DFT results

aqueous-phase oxidation of Si(OH)F2-CH3 at its Si-C bond by H2O2 with F⁻ anion (cluster model of a low-k organosilicate), 3 further explicit waters, etchant at 1 mol/L, its parts already together, multistep oxidation | PBE0-D3(BJ)/SMD//B3LYP-D4 (remark: this method missed its lab check; the change with temperature is unreliable) | common logarithm of the transition-state theory (TST) rate per bond per second with 1 molar pre-associated etchant at 80 °C -5.2
hexagonal Zr (space group No. 194), Cr interstitial | PBEsol on r²SCAN geometries (remark: not checked against measurements) | heat of solution of Cr from bulk chromium 2.03 eV
tetragonal NbAs (space group No. 109), isolated 0.69 nm thick (100) slab, 4 atomic layers, with 2.4 O atoms/nm² adsorbed in an ordered layer on the top face, 300 K, current along [001] | PBEsol on rescaled r²SCAN geometries (remark: not checked against measurements; a slightly lower magnetic state may exist) | ballistic conductance per unit width 1.40 G₀/nm | area-normalized ballistic conductance 0.158 ×10¹⁵ S/m² | ballistic conductance per unit area relative to bulk 7.13 | fraction of bulk conductivity at the same constant scattering time 5.14
Pca2₁ Hf0.5Zr0.5O2, (101) film at -3% biaxial strain, one quasi-random Hf16Zr16O64 cell | r²SCAN+rVV10 | average anion off-centering along the polar direction, relative to the fluorite sites 0.308 Å
Mo(110)/amorphous Al2O3/Mo(110) with an excess of 6.2 O atoms nm⁻², O atom (bonded to 3 Al at 1.76 to 2.01 Å; 3.5 Å from the defect's centre; 3.5 Å into the amorphous Al2O3 from the electrode's outer plane) at La on Al's site (2.4 Å into the amorphous Al2O3 from the electrode's outer plane) in a stack | LAK ΔSCF on r²SCAN geometries (remark: atoms' shifts narrowly missed their lab check; one small model of the interface; the stack has a lower, rebuilt form; the shift's zero is unsure by a few tenths of an eV) | O 1s CLS vs. the mean BE 3–5.5 Å from the metal in defect-free a-Al2O3 -0.05 eV
polar Pca2₁ Hf0.25Zr0.75O2 containing Ca on 3.12% of cation sites together with compensating O-site vacancies on 1.56% of O sites, stress-free, one quasi-random Zr24Hf7CaO63 cell, uniform polarization reversal with oxygen crossing the cation planes, through Pbcm | r²SCAN+rVV10 | mean anion shift relative to the cation sublattice 0.702 Å | average effective charge carried by an anion during switching -2.01 e
In2O3 (amorphous), O atom (bonded to 4 In at 2.19 to 2.27 Å), defect-free, quenched sample 5 | LAK on r²SCAN geometries (remark: such values missed their lab check; a learned potential made the glass) | C_Q (e²qQ/h) of ¹⁷O 0.76 MHz
monoclinic ZrO2 (space group P21/c), Ti on Zr's site next to interstitial F, charge -2, spin 1/2, about C1 symmetry, nucleus: Ti with 7 O at 1.97 to 2.44 Å, part of the defect and with the most spin | DD-PBE0 on HSE06 geometries (remark: transition-metal guests' couplings missed their lab check; much of the isotropic part may be the PAW potential's error; the orbital term is left out, and may be large) | ⁴⁷Ti isotropic hyperfine coupling constant 40.3 MHz
reactant complex of the gas-phase ligand exchange CuI + Al(N(CH3)2)3 → Cu(N(CH3)2) + Al(N(CH3)2)2I, singlet | ωB97X-D3(BJ) | distance between the Cu and I atoms whose bond is broken in the reaction 2.38 Å | bond order (Mayer) of the Cu–I bond broken on going from reactants to products 1.07 | distance between the Al and N atoms whose bond is broken in the reaction 1.86 Å | bond order (Mayer) of the Al–N bond broken on going from reactants to products 0.76 | separation of the copper and nitrogen atoms between which the reaction forms a bond 1.96 Å | Mayer bond index of the Cu-N bond that the reaction creates 0.52
added chlorine atom in amorphous W2C, in one cell, at the highest saddle of the easiest endless path, with nearby atoms W 2.26, W 2.32, W 2.36, W 2.43, C 2.58 Å away | DFT (r2SCAN) (remark: a learned potential made the glass; no mode is imaginary here, as the unstable one also moves the host) | wavenumber of the lowest of three localised chlorine modes in a rigid host 271 1/cm | middle of the three Cl normal-mode frequencies in a rigid host 356 1/cm | ν_max of the three Cl modes (host fixed) 465 1/cm
a bilayer of WSiGeN4 (N-Si-N-W-N-Ge-N from the bottom) midway between AbBcBbA BcCaCcB and AbBcBbA CaAbAaC stacking, sites lettered from the bottom, anions in capitals | HSE06-D3(BJ) on r²SCAN+rVV10 geometries (remark: not checked against measurements; sensitive to the layer spacing, which this method didn't relax) | ΔE w.r.t. AbBcBbA BcCaCcB stacking 16.26 meV per unit cell
elementary step Rh(CO)2* → Rh(CO)* + CO* on RhAl(110) (Al/Rh termination) precovered with 5.9 Al(CH3) per nm², 1.01 nm² cell | r²SCAN+rVV10//rev-vdW-DF2 (remark: the same calculation in rev-vdW-DF2 missed its lab check on clean surfaces' barriers; the saddle has no imaginary mode on a rigid slab) | activation energy from the adsorbed reactant 0.48 eV | ETS(covered) − ETS(clean), both relative to the gas phase -0.21 eV
amorphous Ga-Zn oxide (Ga:Zn = 1:5), Zn atom (neighbours O at 1.93, 1.94, 2.09 and 2.19 Å; nearest metal Zn at 2.80 Å; 3.3 Å from the defect) at an O vacancy (charge +2; the missing O was bonded to 4 Zn; nearest metals Zn at 2.0 Å, Zn at 2.2 Å, Zn at 2.6 Å, Zn at 2.9 Å and Zn at 3.3 Å) | LAK on r²SCAN geometries (remark: such values missed their lab check; a learned potential made the glass; the sign means little, as η is near 1) | electric quadrupole interaction constant C_Q(⁶⁷Zn) 32.4 MHz | electric field gradient asymmetry parameter 0.91
a single Ta adatom at a B step (with a triangular microfacet) of Os(0001) | transition-state theory on PBEsol with r²SCAN+rVV10's prefactor (remark: the same calculation in r2SCAN+rVV10 missed its lab check on barriers; the prefactor is assumed, and may be tenfold off) | per-path rate constant for interlayer exchange down the step at 25 °C 5.9e-08 s⁻¹ | per-path rate constant for interlayer exchange down the step at 100 °C 0.00051 s⁻¹ | per-path rate constant for interlayer exchange down the step at 250 °C 16 s⁻¹ | per-path rate constant for interlayer exchange down the step at 400 °C 4800 s⁻¹
reaction Rh(CH2CHCHCH2)(Cp)* → Rh(Cp)* + CH2CHCHCH2* on Rh(111) precovered with 1.9 (Cp) per nm², 1.57 nm² cell | RPBE//rev-vdW-DF2 (remark: an adsorbate's ring lies on the surface, and has nearly left its metal; an adsorbed state may be short-lived; the barrier may be too high, as the path starts above the reactants' lowest state; DFT didn't follow the whole path; the reactant is unbound in this method, so this means little) | activation energy from the adsorbed reactant 1.51 eV
HCl-dosed clean amorphous HfO2, 0.8 HCl/nm², recoil ejection of Cl from the surface, kick along the outward normal to the Cl atom, which has 1 Cl-Hf bond to the surface and is outermost, 1.19 nm² cell at 0 K, one trajectory after a recoil of 6.135 eV | r²SCAN molecular dynamics (remark: a learned potential made the glass) | restoring force F acting on the recoiling Cl atom at 10.3 fs 2.22 eV/Å | restoring force F acting on the recoiling Cl atom at 19.3 fs 1.96 eV/Å | restoring force F acting on the recoiling Cl atom at 29.8 fs 1.49 eV/Å | restoring force F acting on the recoiling Cl atom at 41.8 fs 1.11 eV/Å | restoring force F acting on the recoiling Cl atom at 55.3 fs 0.81 eV/Å | restoring force F acting on the recoiling Cl atom at 70.3 fs 0.55 eV/Å
amorphous indium gallium oxide with an atomic In:Ga ratio of 1:5, O atom (bonded to 2 Ga; to 1 In and 2 Ga without the defect; 3.68 Å from the defect) at interstitial H (charge +1; as a hydroxyl; nearest metals Ga at 2.4 Å, Ga at 2.5 Å, Ga at 2.7 Å, Ga at 2.7 Å and In at 3.5 Å) | DFT (r2SCAN) (remark: not checked against measurements; a learned potential made the glass; includes a lasting rearrangement of the glass; without the cell's charged background, about 0.2 eV higher per unit of positive charge; with the core hole its sign may differ) | initial-state ΔBE(O 1s) vs. the O mean in the defect-free film -0.41 eV | initial-state ΔBE(O 1s) vs. the same atom without the defect -0.66 eV
strontium and niobium co-doped Hf0.5Zr0.5O2, monoclinic P21/c polymorph, 6.25% and 12.5% of cation sites respectively, stress-free, one quasi-random Hf13Zr13Nb4Sr2O64 cell | HSE06 on r²SCAN+rVV10 geometries (remark: not checked against measurements) | calculated E_gap (counting any defect levels) 4.51 eV
cathodic half-reaction [PtCl2(OH)4]²⁻ + 2 H⁺ + 2 e⁻ → [PtCl2(OH)2]²⁻ + 2 H2O in aqueous medium | PBE0-D3(BJ)/SMD//B3LYP-D4 with 12 explicit outer waters (remark: the method's mean absolute error on like measurements is 0.19 V) | E° vs SHE 1.03 V
bixbyite Sc2O3, substitutional Br on the O site, with the pure elements as reservoirs | hybrid DFT (HSE06) (remark: not checked against measurements) | formation energy at the VBM for charge state -1 12.56 eV
InP(001)-2×4 mixed-dimer surface, clean, reaction SbH3(g) → SbH2* + H* (dissociative adsorption; SbH2 goes to the In atom and H to the P atom) at the two atoms of one dimer (bare In and bare P), 2.77 nm² cell | r²SCAN+rVV10 (remark: its k-points omit Γ, so the gap may be too wide) | slab HOMO energy vs. vacuum before reaction -4.67 eV | energy of the slab's lowest unoccupied state relative to the vacuum level before reaction -3.30 eV
N diffusion along the coincidence interface of Ru(0001) with β-Si3N4(0001), matched at 25:3 surface cells, rotated by 30°, Si3N4 strained by 2.6% and 2.6% | DFT (PBEsol) (remark: the same calculation in r2SCAN missed its lab check; an idealized interface) | migration activation energy Em of the N interstitial along [2-1-10] 2.19 eV | migration activation energy Em of the N interstitial along [01-10] 2.19 eV
diamond(100)-(2×1), with one H on each dimer atom, etch step (*C)2(*CH)CH + HCl(g) → (*C)(*CH)CHCl + *CH (HCl breaking the C-C back bond), 1.01 nm² cell | rev-vdW-DF2//r²SCAN+rVV10 (remark: r2SCAN+rVV10 missed its lab check on barriers) | energy barrier from the adsorbed reactants to the transition state 3.80 eV | transition-state energy relative to the separated reactants 3.67 eV | reverse barrier 0.32 eV | overall Ea (max. rise from any state to a later state) 3.80 eV
a 6-atom Sb cluster on β-Si3N4(10-10) with 4.5 NH2 and 4.5 NH per nm², unreacted with the surface | DFT (PBEsol) (remark: the same calculation in r2SCAN+rVV10 missed its lab check; the flat form isn't level) | total energy difference, heaped or upright configuration minus flat-lying configuration -1.21 eV